First-principles data

Calculations on the (010) surface plane of Al5InAs6 (space group Cm) (12.2 Å film) with HSE yield a calculated smallest valence-to-conduction band gap at the same k-point of 2.201 eV.
With MACE-MPA-0 (machine-learned potential), we obtain for Sr2HfZrO6 (space group C2/m) a shear modulus (VRH average) of 83.61 GPa, a Hill Young's modulus EH of 212.4 GPa, a highest Γ-point phonon frequency of the simulation cell of 762.6 1/cm, a formation energy referenced to the Imma phases of SrZrO3 and SrHfO3 of 1.079 meV atom⁻¹, a ν_VRH of 0.271 and a polycrystalline longitudinal elastic wave velocity vl of 6.477 km/s.
With r²SCAN, we obtain for the (010) surface plane of HgPb2Sn (space group Cm) (5.1 Å film) a vacuum work function of 4.1 eV.
With GGA-PBEsol, we obtain for the (100) surface plane of YRu2Si2 (space group I4/mmm) (6.2 Å film) a near-Fermi-level density of states (DOS, window half-width ≈ 0.2 eV) of 0.681 states/eV per atom.
With DFT-LDA, we obtain for the (010) surface plane of InGaAs2 (space group Cm) (8.4 Å film) an ionisation energy of 5.0 eV.
With DFT-LDA, we obtain for ZrTaS2Se2 (space group Pm) (remark: doubtful: it includes the strain energy of another functional's geometry) an E_form of -1.2 eV atom⁻¹.
With GGA-PBEsol, we obtain for the point defect O_N (site 2 of 4) in Si2GeN4 (space group P21/m) (1 in 16) a calculated maximum gap around the Fermi energy of 3.061 eV and a calculated ε(lowest unoccupied) − ε(highest occupied) of 0.000 eV.
Calculations on the neutral point defect Li_i in SnGeSi10 (space group P1) (24-atom cell, from the pure elements) with PET-OMat-S (machine-learned potential) yield a defect formation energy of 0.1 eV.